Calculated properties

formula	space group	case	theory	remark	mean atomic volume [A^3/atom]
ordered Rb0.5Li0.5Cl	P4/nmm, no. 129	uniaxial strain ε = +2.4% along [001]	r²SCAN	-	27
Zr3SeS5	R3, no. 146	(0001) plane strained biaxially by -1%	r2SCAN+D3(BJ)	-	23
SrLaNi4	F-43m	-	GGA-PBEsol	-	16
ordered AgGeSiAs2.5P0.5	P1, no. 1	-	HSE	-	23
ordered PdAl0.5In1.5	Pn-3m, no. 224	-	GGA-PBEsol	-	20
AgTaPt2	Pmm2	-	r2SCAN-L	-	16
In2GaNSb2	P3m1, no. 156	(11-20) plane strained biaxially by +3%	GGA-PBEsol	-	26
BaY2O4 (barium yttrium oxide)	Fd-3m, no. 227	-	MACE-MPA-0 (machine-learned potential)	-	18
H3F2	P1, no. 1	-	r2SCAN+D3(BJ)	-	11
ordered In0.5Al2.5N2As	R3, no. 146	(0001) plane strained biaxially by +0.8%	r²SCAN	-	16
TiCo4Ge3	I4/mmm, no. 139	-	r²SCAN	doubtful	12
ordered Al0.5In0.5N	P-4m2, no. 115	-	r²SCAN	-	13